Within PBEsol, the Na₃In(100) surface in I4/mmm (4.8 Å film) (remark: doubtful) is found to have an electronic DOS in a window of about ±0.2 eV centered on the Fermi energy of 0.682 states/eV per atom. A (0001) thin film of Fe₃Sn (about 8 Å thick) was studied in WC, where its electronic DOS in a window of about ±0.2 eV centered on the Fermi energy equals 0.714 states/eV per atom, its spin polarisation of the electronic states near the Fermi level equals -25.95 % and its maximum local spin moment equals 2.370 μB.